Task: estimate the PBE+D3(BJ) result for PtS2 (platinum(IV) sulfide) in P-3m1, no. 164 (-0.8% uniaxial strain along [1-100]).
Answer: lowest optical phonon at the zone centre (negative if imaginary) 293.0 cm⁻¹